Simulation summary

Task: estimate the DFT-r2SCAN result for an O atom (bonded to 1 Ga and 3 Zn; 3.19 Å from the defect) at an O vacancy holding one H (charge -1; as H on metal; the missing O was bonded to 3 In and 1 Zn; nearest metals Zn at 1.6 Å, In at 1.9 Å, In at 2.4 Å, In at 2.4 Å and Ga at 3.5 Å) in glassy InGaZnO$_{4}$ (remark: not checked against measurements; a learned potential made the glass; metals trap two of the electrons, and in HSE06 such forms are almost never as stable as charge +1; without the cell's charged background, about 0.2 eV higher per unit of positive charge; with the core hole its sign may differ).
Answer: initial-state O 1s binding-energy shift (relative to its element's mean in the defect-free film) 0.63 eV and initial-state O 1s binding-energy shift (relative to the same atom without the defect) -0.37 eV